Calculated properties

amorphous In-Ga mixed oxide with a molar In-to-Ga ratio of 1:2, Ga atom (bonded to 6 O; 3.93 Å from the defect) at interstitial H (charge -1; as a hydroxyl; nearest metals Ga at 2.5 Å, In at 2.6 Å, Ga at 2.6 Å, In at 2.8 Å and Ga at 2.9 Å)
functional: LAK on r²SCAN geometries
remark: such values missed their lab check; a learned potential made the glass; metals trap two of the electrons, and in HSE06 such forms are almost never as stable as charge +1; includes a lasting rearrangement of the glass
quadrupole coupling C_Q of ⁷¹Ga: 9.0 MHz

amorphous-phase InGaZnO₄, Ga atom (bonded to 4 O; 3.56 Å from the defect) at interstitial H (charge -1; as H on metal; nearest metals Zn at 1.7 Å, Zn at 1.7 Å, In at 2.6 Å, Ga at 3.3 Å and Zn at 3.3 Å)
functional: r²SCAN
remark: such values missed their lab check; a learned potential made the glass; usually not the lowest form at this charge
quadrupole coupling C_Q of ⁷¹Ga: 19.6 MHz
field-gradient asymmetry η: 0.69